DFT results

[transition-state theory on HSE06-D3(BJ)//r2SCAN+rVV10 (no better than guessing on published processes)] Si0.5Ge0.5(100)-(2×1), with one H on each dimer atom versus amorphous SiO2 with 4.1 OH per nm², initial uptake of PCl3 with no inhibitor, partial pressure of the precursor: 10 Pa (remark: r2SCAN+rVV10 missed its lab check on sticking probabilities; first steps on ideal surfaces, not a film's selectivity; one patch of a glass that a learned potential made; the slab has a lower form; this approach missed its lab check on selectivity; uptake on H-terminated SiGe may be too low): log10 of the uptake rate on H-terminated SiGe over that on SiO2 (400 °C) = -0.4